Computed values

Calculations on a V(Nb)^× center in rhombohedral ZrTi3NbN5 [No. 160] (40-atom host supercell, chemical potentials taken from the elemental phases) with PET-OMAD-S (machine-learned potential) yield an E_f of 1.44 eV.
With HISS, we obtain for a (100) film of V5Mo2 (about 9 Å thick ({332} on the underlying cubic axes), with Nb for the outermost V) a theoretical band-gap energy of 0.00 eV.
With BEEF-vdW, we obtain for the orthorhombic NaNpCO5 (100) surface [No. 31] (t_film = 4.9 Å) a net magnetization of 0.25 μB per atom.
Calculations on the rhombohedral CaC6 (10-10) surface [No. 166] (t_film = 6.2 Å) with HSE06 yield a theoretical band-gap energy of 0.00 eV. In the lab, bulk CaC6 (R-3m) shows a band gap of 0 eV (a metal, no gap).
Calculations on a Re(W) center (site 1 of 2) in tetragonal TaW4Si10 [No. 139] (dopant: Re, 25%) with r²SCAN+SOC yield an electronic density of states near the Fermi level (within about 0.4 eV) of 0.207 states/eV per atom.
Calculations on WMo2S3Te3 [Cm] with r²SCAN+D3(BJ) yield a hole effective mass m_h* harmonically averaged over directions of 0.912 m_e.
With HSE06, we obtain for triclinic ScAg5O9 [No. 1] (two dopants in close proximity) a theoretical largest energy gap near the Fermi level of 1.763 eV, a theoretical HOMO-LUMO gap of 1.763 eV and an E_int of the pair (< 0 for attraction) of -0.200 eV.
Calculations on tetragonal V12ZnHg3N2 [No. 107] with PBEsol yield an atomic volume of 12.9 A^3/atom.